First-principles data

[r2SCAN] Pd2Sr3Ge3 in Cmcm: electric field gradient (EFG) Vzz at palladium nuclei = 4.99 ×10²¹ V/m², asymmetry parameter of the electric field gradient at Pd = 0.38, Pd quadrupolar coupling magnitude = 79.6 MHz, highest ν_NQR(Pd) = 23.3 MHz
[r2SCAN] FeB-type PtNd: ħω_p (intraband, unscreened) = 3.81 eV, lowest of the three principal unscreened plasma energies = 3.08 eV, energy of the lowest-lying plasmon = 11.83 eV, solar absorptance at zero transmittance = 46 %, daylight transmittance of a 10 nm film = 28 %, width of the photon-energy range with hyperbolic dispersion = 0.00 eV
[r2SCAN+rVV10] TaSe2I2 in C2/m: ⟨q_Bader⟩(Ta) = 1.60 e, ⟨q_Bader⟩(Se) = -0.34 e, ⟨q_Bader⟩(I) = -0.46 e
[r2SCAN] V4Ta2Si3C3 in C2/c: ⟨q_Bader⟩(Ta) = 1.54 e, ⟨q_Bader⟩(V) = 1.23 e, ⟨q_Bader⟩(Si) = -0.84 e, ⟨q_Bader⟩(C) = -1.82 e
[r2SCAN] Sn4PdSc in I4/mcm, 119Sn Mössbauer effect: tin isomer shift referenced to SnO2 or CaSnO3 = 2.21 mm/s, nuclear quadrupole splitting of Sn = 0.84 mm/s, electric field gradient (EFG) Vzz at tin nuclei = 8.84 ×10²¹ V/m², asymmetry parameter of the electric field gradient at Sn = 1
[r2SCAN+rVV10] C8H7KO2Se in P21/c: elastic constant C44 = 7.5 GPa, elastic constant C55 = 8.1 GPa, elastic constant C66 = 5.0 GPa, elastic constant C15 = -3.2 GPa, elastic constant C25 = 0.5 GPa, elastic constant C35 = 1.4 GPa
[r2SCAN+rVV10] δ-CdI2O6: slope of Eg versus pressure = -62.3 meV/GPa, theoretical band-gap deformation potential dE_g/d ln V = 2.81 eV, theoretical slope of the minimum direct gap vs. ln(V/V0) = 3.05 eV, B = 45.1 GPa
[r2SCAN] Sn5Ce2 in Cmmm: magnitude of ms(Ce) with SOC = 0.94 μ_B